rVV10 run on C10H10Br2N2 (P-1) finished: atomic volume = 11.6 A^3/atom